Simulation summary

F-43m CdTe containing 4.5×10²⁰ cm⁻³ of Sb_Te defects (3.12% of Te sites), periodic array of neutral dopants, at the undoped r2SCAN+rVV10 lattice, no spin-orbit coupling / r2SCAN meta-GGA (remark: not checked against measurements) / unfolded spectral weight at the Fermi wave vector kF: 67 % / antimony admixture in the band at the Fermi energy: 18 % / fraction of the band on the replaced host atom prior to doping, at the Fermi surface: 2.6 %